When Na2CrPuSe4 (sodium chromium plutonium selenide) in P2/m is calculated with r2SCAN meta-GGA, the modulus of the Cr atomic spin moment with SO coupling is 3.20 Bohr magnetons, the modulus of the Pu atomic spin moment with SO coupling is 4.53 Bohr magnetons and the net spin magnetic moment including spin–orbit interaction is 7.85 μB per formula unit. When K4CeAc3O8 (potassium cerium actinium oxide) in R-3m is calculated with r2SCAN+U, the modulus of the Ce atomic spin moment with SO coupling is 0.93 Bohr magnetons and the net spin magnetic moment including spin–orbit interaction is 0.99 μB per formula unit. When CsTlNiBr4 (cesium thallium nickel bromide) in P21/m is calculated with r2SCAN+U+rVV10, the modulus of the Ni atomic spin moment with SO coupling is 1.63 Bohr magnetons. When intermetallic Ba8InSn2 in Immm is calculated with r2SCAN meta-GGA, the modulus of the Ba atomic spin moment with SO coupling is 0.12 Bohr magnetons and the net spin magnetic moment including spin–orbit interaction is 2.55 μB per formula unit. When Ca2NiRhSb2 (calcium nickel rhodium antimonide) in Ibam is calculated with r2SCAN meta-GGA, the modulus of the Ni atomic spin moment with SO coupling is 0.45 Bohr magnetons and the modulus of the Rh atomic spin moment with SO coupling is 0.40 Bohr magnetons. We ran r2SCAN meta-GGA on YbPd2Si (ytterbium palladium silicide) in Pnma and found that its modulus of the Yb atomic spin moment with SO coupling is 0.24 Bohr magnetons and its net spin magnetic moment including spin–orbit interaction is 0.25 μB per formula unit. When intermetallic GdAuPb in F-43m is calculated with r2SCAN meta-GGA, the modulus of the Gd atomic spin moment with SO coupling is 7.05 Bohr magnetons. We ran r2SCAN+U on FeTaO4 (iron tantalum oxide) in Pnc2 and found that its modulus of the Fe atomic spin moment with SO coupling is 4.00 Bohr magnetons. When GdBi2O4I in P4/mmm is calculated with r2SCAN meta-GGA, the modulus of the Gd atomic spin moment with SO coupling is 6.86 Bohr magnetons. We ran r2SCAN meta-GGA on Ca2AgUS5 in Cmc21 and found that its modulus of the U atomic spin moment with SO coupling is 1.07 Bohr magnetons. When Li2Cu2NpS4 in C2/m is calculated with r2SCAN meta-GGA, the modulus of the Np atomic spin moment with SO coupling is 2.79 Bohr magnetons. We ran r2SCAN+rVV10 on UHfSe4 (uranium hafnium selenide) in C2/m and found that its modulus of the U atomic spin moment with SO coupling is 1.84 Bohr magnetons and its net spin magnetic moment including spin–orbit interaction is 1.90 μB per formula unit. We ran r2SCAN meta-GGA on intermetallic Hf4Ti2In3 in C2/m and found that its modulus of the Ti atomic spin moment with SO coupling is 0.69 Bohr magnetons. We ran r2SCAN meta-GGA on Pu(TeO3)2 in P21/c and found that its modulus of the Pu atomic spin moment with SO coupling is 3.39 Bohr magnetons and its net spin magnetic moment including spin–orbit interaction is 3.84 μB per formula unit. When intermetallic Pt4Ag in I4/mmm is calculated with r2SCAN meta-GGA, the modulus of the Pt atomic spin moment with SO coupling is 0.00 Bohr magnetons and the net spin magnetic moment including spin–orbit interaction is 0.00 μB per formula unit. When RbK2PuI6 in R3 is calculated with r2SCAN+U, the modulus of the Pu atomic spin moment with SO coupling is 4.76 Bohr magnetons and the net spin magnetic moment including spin–orbit interaction is 4.86 μB per formula unit. We ran r2SCAN+rVV10 on Cs2ReI2Cl4 in I4/mmm and found that its modulus of the Re atomic spin moment with SO coupling is 1.78 Bohr magnetons. When Mn3Pt12Al in P4/mmm is calculated with r2SCAN meta-GGA, the modulus of the Mn atomic spin moment with SO coupling is 4.05 Bohr magnetons and the net spin magnetic moment including spin–orbit interaction is 13.32 μB per formula unit. We ran r2SCAN meta-GGA on intermetallic Sc2CoAu in P4/mmm and found that its modulus of the Sc atomic spin moment with SO coupling is 0.18 Bohr magnetons and its modulus of the Co atomic spin moment with SO coupling is 1.46 Bohr magnetons. When intermetallic La2MnRh3Sn4 in P-4m2 is calculated with r2SCAN meta-GGA, the modulus of the Mn atomic spin moment with SO coupling is 3.99 Bohr magnetons. When RaCuO2 in Cmcm is calculated with r2SCAN+U, the modulus of the Cu atomic spin moment with SO coupling is 0.54 Bohr magnetons. When NaLiPuCl5 in C2/c is calculated with r2SCAN+U, the modulus of the Pu atomic spin moment with SO coupling is 4.56 Bohr magnetons and the net spin magnetic moment including spin–orbit interaction is 4.86 μB per formula unit. When NaUO2Br2 in Amm2 is calculated with r2SCAN+U, the modulus of the U atomic spin moment with SO coupling is 0.84 Bohr magnetons. When HgCrBr3 (mercury chromium bromide) in R-3 is calculated with r2SCAN+U+rVV10, the modulus of the Cr atomic spin moment with SO coupling is 2.93 Bohr magnetons and the net spin magnetic moment including spin–orbit interaction is 3.00 μB per formula unit.